Computed values

ωB97M-V//PBE0-D3(BJ) run on the gas-phase reaction In(NMe2)3 + H2O → In(NMe2)2(OH) + HNMe2 (remark: not checked against measurements; the saddle lies below the separated products; the reactants first form a complex; the barrier from the reactants' complex may be much higher) finished: Gibbs energy of activation at 298 K and 1 bar (one step, from separated reactants) = 0.0 kJ/mol, Gibbs energy of activation at 500 K and 1 bar (one step, from separated reactants) = 30 kJ/mol